[GGA-PBEsol] SrZrO3 [Pnma], -2% uniaxial strain along [010]: E_strain = 4.303 meV per atom, uniaxial tensile stress (negative in compression) = -5.042 GPa
[PBE+D3(BJ)] caesium iodide (CsI) [No. 225]: mean electronic dielectric constant ε∞ = 2.845, n_avg (long-wavelength limit, mean over directions) = 1.687, birefringence (ne − no) = 0.000 [experimental value: CsI (Pm-3m): electronic permittivity 3 (mid-infrared, as embedding medium), refractive index 1.8 (298 K, Tl-activated)]
[GGA-PBE] gallium monoarsenide (GaAs), -0.75% (110) biaxial strain: lowest q = 0 optical phonon frequency ν_opt (minus sign if imaginary) = 254.0 1/cm
[GGA-PBE] MnCoB2 [Pmn21], +1.6% uniaxial strain along [100]: calculated energy band gap = 0.00 eV